Formula	Symmetry	Method	Result
orthorhombic CaRh	Cmcm	DFT (r2SCAN)	average QTAIM charge of Ca 1.27 e; average QTAIM charge of Rh -1.27 e
tetragonal Cs₂Sc₂Sb₂S	I4/mmm	r2SCAN+rVV10	average QTAIM charge of Cs 0.69 e; average QTAIM charge of Sc 1.64 e; average QTAIM charge of Sb -1.60 e; average QTAIM charge of S -1.46 e